When K2O12PtPu3 (#1) is calculated with r²SCAN, the effective mass of electrons is 5.60 m_e.
In experiments on CdS (P63mc), the electron mass is 0.21 m_e (average weighted mass). When CdS (cadmium monosulfide) (#59) is calculated with r2SCAN+rVV10, the effective mass of electrons is 0.19 m_e.
We ran r2SCAN+rVV10 on LaICl2 (P21/m) and found that its effective mass of electrons is 32.00 m_e.
We ran r2SCAN+rVV10 on BiBr6HRb2 (#8) and found that its effective mass of electrons is 0.94 m_e.
When Cl4La3O4Sb (#25) is calculated with r²SCAN, the effective mass of electrons is 1.40 m_e.
We ran r2SCAN+rVV10 on MgCl2·2H2O (#12) and found that its effective mass of electrons is 0.42 m_e.
We ran r2SCAN+rVV10 on BiK2Li (#63) and found that its effective mass of electrons is 0.15 m_e.
We ran r²SCAN on AgAl4GaS8 (#111) and found that its effective mass of electrons is 0.73 m_e.